Calculated properties

[HSE] α-quartz SiO2 (P3221), Hf on Si's site next to N on O's site, charge +2, spin 1/2, about C1 symmetry, nucleus: N with 1 O at 1.32 Å, 1 Si at 1.80 Å and 1 Hf at 2.15 Å, part of the defect and with the most spin: principal ¹⁴N hyperfine value (smallest in size) = -1.34 MHz, principal ¹⁴N hyperfine value (middle in size) = -2.87 MHz, principal ¹⁴N hyperfine value (largest in size) = 93.0 MHz, core-polarization part of the isotropic ¹⁴N hyperfine coupling = -31.2 MHz
[harmonic transition-state theory on rev-vdW-DF2] the reaction CHCCHCH2CHC* → CCHCH2CHC* + CH* on Pt(111) (remark: this method missed its lab check on barriers; the saddle has no imaginary mode on a rigid slab): log10 of the forward rate constant in s⁻¹ (200 °C) = 3.6, log10 of the forward rate constant in s⁻¹ (300 °C) = 5.3, log10 of the forward rate constant in s⁻¹ (400 °C) = 6.5, log10 of the backward rate constant in s⁻¹ (300 °C, per site at unit coverages) = -2.0
[r2SCAN+rVV10] clean Ru(0001), band of the symmetric C-H stretch of CH3 bonded to Al (one mode per cell) at the reacting site before the step AlMe2* → AlMe* + Me* (earlier: AlMe3 monomer dissociates at its bond to Me), lateral cell size 1.0 nm² (remark: not checked against measurements; one Me had left the Al atom beforehand, which the equation doesn't show; other bonds also changed, which the equation doesn't show): infrared intensity (per cell, field normal to the surface) = 4.5 km/mol
[ωB97M-V//r2SCAN+rVV10] Cl-terminated (1̄11) surface of monoclinic HfO₂ with 9.2 Cl atoms per nm², reaction Hf* + 4 Cl* + 2 CNCH3(g) → Hf vacancy + HfCl4(CNCH3)2(g) at a top Hf atom (originally bonded to 4 O and 3 Cl), lateral cell area of 1.31 nm² (remark: not checked against measurements; includes the strain of a crowded layer; may include a rearrangement of the surface): overall reaction energy per atom removed = 0.25 eV
[transition-state theory on r2SCAN+rVV10] otherwise clean GaSb(110) surface, reaction AsH2C(CH3)3(g) + Cl* → AsHC(CH3)3* + HCl(g) (exchange with a surface group; the molecule's H atom bonds to the surface group's Cl atom, and the rest of the molecule stays on the surface) at a surface Ga atom, adjacent Sb-H group, surface supercell of 1.58 nm² (remark: not checked against measurements; the products lie above the transition state): log10 of the rate constant of crossing the barrier in s⁻¹ (from the adsorbed state, 400 °C) = 4.5, log10 of the rate constant of crossing the barrier in s⁻¹ (from the adsorbed state, 550 °C) = 6.2, log10 of the rate constant of crossing the barrier in s⁻¹ (from the adsorbed state, 700 °C) = 7.3
[HSE] O dangling bond (backed by one Si) with added CH3 near the interface of SiO2 on the polar faces of 4H-SiC, 3.3 Å into a-SiO₂ from interface 1 (a-SiO₂ on Si-face (0001) 4H-SiC) (remark: one site in one model; shallow levels aren't counted; a lower structure may be missing): stable charge with the Fermi level at the VBM of 4H-SiC = 2 e, stable charge with the Fermi level at the CBM of 4H-SiC = 0.00 e
[r2SCAN on r2SCAN+rVV10 geometries] γ-InSe (R3m) doped with P on 6.25% of the Se sites (1.1×10²¹ cm⁻³), layered bulk, q = 0 dopants in a periodic supercell, site adjacent to 3 In on the −z side of its layer, cell fixed at the host r2SCAN+rVV10 lattice, dopant site 3m, spin-orbit coupling not included (remark: the same calculation in HSE06 missed its lab check; another form is close in energy, and other methods may prefer it): theoretical change in the band gap (undoped host with as many holes in jellium) = 0.034 eV, rise of the absorption edge (undoped host with as many holes in jellium) = 0.919 eV, optical effective mass (undoped host with as many holes in jellium) = 0.675 m_e, unscreened plasma energy (undoped host with as many holes in jellium) = 1.47 eV
[r2SCAN on r2SCAN+rVV10 geometries] hydroxylated wurtzite ZnO(10-10), with 3.0 terminal OH, 3.0 bridging OH and 3.0 H2O per nm², surface O atom (bonded to H and Zn, and to Hf of the adsorbate; donating an H bond to O; level with the adsorbate-free surface's top heavy atom) beside reacted Hf(NMe2)4 (turned into C8H25HfN4 (with H from the slab, on O)), coverage 0.75 per nm² (remark: other products may be lower): Bader charge of O (ground state) = -1.36 e, Bader charge of O (with the core hole, counting its charge) = -0.83 e